{"compound": "CuBr", "space_group": "P4/nmm", "method": "DFT (r2SCAN)", "total magnetic moment per atom [μB per atom]": 0.00}